Computed values

formula  case  functional  remark  result
reaction Ru(CH2CHCH2)2(cod)* + O* → Ru(CH2CHCH2)(CH2CCH2)(cod)* + OH* on Ru(0001)  cod: 1,5-cyclooctadiene  r2SCAN+rVV10//rev-vdW-DF2  this method puts whole depositions too far uphill; a bond is so stretched that an adsorbate may be little more than its pieces  surface reaction energy ΔE, each adsorbate in its own cell -1.63 eV
CH2CO* dissociation into CH2* and CO* on Mo(111)  -  rev-vdW-DF2  not checked against measurements  surface reaction energy ΔE, each adsorbate in its own cell 0.04 eV
non-crystalline SiO2  reaction Si-O + H2O → Si-OH + H-O of one molecule with one Si-O bond, single site chosen for a low-energy product: bond length 1.65 Å, Si under attack with 4 O neighbors, departing O with 2 Si neighbors and a bond angle of 157°  r2SCAN on r2SCAN+rVV10 geometries  the same calculation in r2SCAN+rVV10 missed its lab check on reaction energies; a learned potential made the glass  reaction energy relative to the gas-phase molecule and the pristine glass (negative = exothermic) -0.69 eV
cyclo[CH2CHCHCHCH2CHCHCH]_ads → cyclo[CCHCH2CHCHCHCH2CH]_ads + H_ads at the rhodium (111) surface  -  r2SCAN+rVV10//rev-vdW-DF2  not checked against measurements; the slab's lower magnetic state isn't used  surface reaction energy ΔE, each adsorbate in its own cell 0.03 eV